DFT results

Formula, Symmetry, System, Functional, Remark, Result
HfZrO4, Pc, "N_{O} defect, O site, 2 Hf + 2 Zr neighbours at a mean 2.19 Å, net moment 0 μB at charge +5 and 1 μB at charge +4, metastable form at charge +5", HISS, it has rearranged away from the named sites; one charge is never the lowest (negative U); an unsure charge correction; a lower structure may be missing; such values missed their lab check, vertical emission energy for radiative capture of an electron by the defect in charge state +5 4.25 eV
4H-SiC, -, "(Cl_{C}–As_{Si}) defect complex, C(h) and Si(h) sites, total moment 0 μB at q = +2 and 1 μB at q = +1, metastable geometry at q = +2", r2SCAN, depends on the cell's size; such energies were too low in their lab check, "vertical emission energy for radiative capture of an electron by the defect in charge state +2 0.54 eV; Franck-Condon photoionization energy for electron release from charge +1 1.50 eV; vertical luminescence energy for valence-band hole capture, initial defect charge +1 1.11 eV; vertical photoionisation energy for hole release from charge state +2 2.07 eV"